Computed values

| Formula | Symmetry | System | Theory | Remark | Result |
|---|---|---|---|---|---|
| monoclinic Pb6SSe5 | C2/m | - | LDA | doubtful: it includes the strain energy of another functional's geometry | ΔH_f -0.5 eV atom⁻¹ |
| rhombohedral Ti2V2CN3 (11-20) surface | R-3m | 4.4 Å film | r2SCAN | - | work function 3.8 eV |
| tetragonal AgIn2Ga9 | P4/mmm | neutral missing gallium atom (v_Ga) (site 2 of 4), 24-atom cell, from the pure elements | PBEsol | - | ΔE_f 0.1 eV |
| trigonal CrGa2S4 | P-3m1 | 2D form, 1 layer | HSE06 | - | theoretical E_gap 0.0 eV |
| Fe5WSi4 | P4/mmm | - | MACE-MPA-0 (machine-learned potential) | - | bulk elastic modulus 263 GPa |
| Pt2PdAl | Fmmm | neutral Al-on-Pt antisite (12-fold site), 32-atom cell, from the pure elements | PET-OMAD-S (machine-learned potential) | doubtful | ΔE_f -1.4 eV |
| tetragonal Mg9In2Al | P4/mmm | gallium substituting for magnesium (Ga_Mg) (site 1 of 4), 1 in 36 | r2SCAN | - | DOS near E_F (about ±0.4 eV) 0.379 states/eV per atom |
| tetragonal Yb2MnSe4 | I41/amd | - | PBEsol+SOC | doubtful; 4f moments left out | DOS near E_F (about ±0.4 eV) 0.029 states/eV per atom; highest spin moment of any atom 4.136 μ_B; maximum on-site orbital magnetic moment (absolute value) 0.013 μ_B |